Compound & Symmetry & System & Method & Result \\
\hline
CrVO4 & Cc, #9 & - & r²SCAN+U with independent particles and r²SCAN+U's gap & spread in the absorption edge across light polarizations 0.09 eV; independent-particle electronic dielectric constant 9.11; optical absorption coefficient α at 589 nm 23.35 per μm; theoretical maximum solar cell efficiency for a film 50 nm thick 16.3 % \\
MgNb2O4 & Pmma, #51 & - & r²SCAN+rVV10 with independent particles and HSE06's gap & spread in the absorption edge across light polarizations 0.51 eV; independent-particle electronic dielectric constant 7.85; theoretical maximum solar cell efficiency for a film 500 nm thick 17.9 %; optical absorption coefficient α at 589 nm 0.00 per μm \\
MgGa(CN2)2(OH) & P1 & gap: HSE06, wavelength: 589, thickness: 500 & r²SCAN with independent particles and HSE06's gap & spread in the absorption edge across light polarizations 0.48 eV; optical absorption coefficient α at 589 nm 0.00 per μm; theoretical maximum solar cell efficiency for a film 500 nm thick 0.0 %; independent-particle electronic dielectric constant 3.59; Abbe no. 32.8 \\
Cu2Hg3Ga2S2Cl6 & P-1, #2 & gap: own, wavelength: 1064, thickness: 500 & r²SCAN with independent particles and HSEsol's gap & spread in the absorption edge across light polarizations 0.53 eV; optical absorption coefficient α at 1064 nm 0.00 per μm; theoretical maximum solar cell efficiency for a film 500 nm thick 11.3 %; independent-particle electronic dielectric constant 4.61 \\
Ba2CuO3 & C2/m & - & r²SCAN+U with independent particles and r²SCAN+U's gap & spread in the absorption edge across light polarizations 1.66 eV; independent-particle electronic dielectric constant 10.19; optical absorption coefficient α at 589 nm 5.20 per μm \\
Li5Cu3Hf2Ti2O12 & C2, #5 & gap: HSE06, wavelength: 589, thickness: 500 & r²SCAN with independent particles and HSE06's gap & spread in the absorption edge across light polarizations 0.06 eV; optical absorption coefficient α at 589 nm 0.00 per μm; theoretical maximum solar cell efficiency for a film 500 nm thick 2.8 %; independent-particle electronic dielectric constant 4.64; Abbe no. 14.2 \\
Sr2OsMoO6 & P2_1/c, #14 & - & r²SCAN+U with independent particles and r²SCAN+U's gap & spread in the absorption edge across light polarizations 0.03 eV; independent-particle electronic dielectric constant 8.93; optical absorption coefficient α at 589 nm 16.79 per μm; theoretical maximum solar cell efficiency for a film 30 nm thick 12.2 % \\
BaMg2P2 & P-3m1 & - & r²SCAN with independent particles and G0W0's gap & spread in the absorption edge across light polarizations 0.00 eV; independent-particle electronic dielectric constant 6.71; theoretical maximum solar cell efficiency for a film 500 nm thick 4.8 %; optical absorption coefficient α at 589 nm 0.00 per μm \\